| Formula | Functional | Remark | ΔE$_{el}$ for the reaction [eV] | Gibbs reaction energy at 200 °C, all gases at 1 bar each [eV] | Gibbs reaction energy at 300 °C, all gases at 1 bar each [eV] | Gibbs reaction energy at 400 °C, all gases at 1 bar each [eV] |
|---|---|---|---|---|---|---|
| reaction 1/2 [RuF5]2(g) + 5/2 N2H4(g) → Ru(s) + 5/2 NHNH(g) + 5 HF(g) | r2SCAN+rVV10//rev-vdW-DF2 | this method missed its lab check, putting depositions too far uphill | 0.86 | -2.61 | -3.25 | -3.88 |
| overall reaction MoO$_{2}$F$_{2}$(g) + (3/2) HCHO(g) → Mo(s) + (3/2) CO$_{2}$(g) + (1/2) H$_{2}$O(g) + 2 HF(g) | rev-vdW-DF2 | this method missed its lab check, putting depositions too far uphill | -0.10 | -0.80 | -0.96 | -1.12 |
| reaction 11/2 AlH3(N(CH3)3)(g) + TaCl5(g) → Al3Ta(s) + 5/2 AlHCl2(g) + 11/2 N(CH3)3(g) + 7 H2(g) | rev-vdW-DF2 | this method missed its lab check, putting depositions too far uphill | -1.36 | -6.82 | -7.86 | -8.92 |
| the reaction Pt(CH3)3Cp(g) + 2 H2(g) → Pt(s) + CpH(g) + 3 CH4(g) | optB88-vdW//rev-vdW-DF2 | this method missed its lab check, putting depositions too far uphill | -3.33 | -3.71 | -3.83 | -3.94 |